Q: What does r2SCAN+rVV10 give for polar o-ZrO2 with 6.25% of the cations replaced by Ga and 1.56% of the O sites left vacant as compensation (epitaxial constraint: polar phase (111), biaxial strain +3%, orientation of lowest energy for this phase, 1 SQS, Zr30Ga2O63) (remark: the best-oriented polar phase is strongly distorted)?
A: The mean Bader charge on Ga atoms is 2.00 e, the mean Bader charge on Zr atoms is 2.69 e and the mean Bader charge on O atoms is -1.34 e.